Computed values

HISS+SOC run on CaAu2GeSe2Te2 (#5), lattice parameters set to Au2CaSiSe2Te2 values finished: calculated smallest valence-to-conduction band gap at the same k-point = 0.381 eV
HSE06 run on ZnHgCd2Te4 (#38) finished: calculated smallest valence-to-conduction band gap at the same k-point = 1.097 eV, mh* (harmonic average over directions) = 0.198 m_0
HSE06 run on HfSr2Se4 (#139), lattice parameters set to Ba2HfSe4 values finished: calculated smallest valence-to-conduction band gap at the same k-point = 1.435 eV
HSE06 run on Al7P3As2Sb2 (R3m), on the lattice of Ga7P3As2Sb2 finished: calculated smallest valence-to-conduction band gap at the same k-point = 1.291 eV